DFT results

crystal, symmetry, system, theory, theoretical min. direct gap [eV]
Sn₂Be₂P₃As, C2, -, TPSSh, 1.516
Al₂BaSe₂Te₂, Cccm, -2% [100] uniaxial strain, rev-vdW-DF2, 2.445